[GGA-PBE] double perovskite Sr2LiReO6 [Fm-3m]: static relative permittivity = 39.3